trigonal WTaS3Se in P3m1, No. 156 by LDA -> average DOS within approximately ±0.2 eV of the Fermi level 0.436 states/eV per atom
triclinic Sn2SiGeSe8 in P-1, No. 2 by PET-OMAD-S (machine-learned potential) -> mean atomic volume 24 A^3/atom
rhombohedral Gd4Ir9Ge5 in R-3m, No. 166 by PBE+U -> highest spin magnetic moment among all atomic sites 6.900 Bohr magnetons
InSe (indium monoselenide), sheet by LDA -> conduction band minimum below the vacuum level 4.5 eV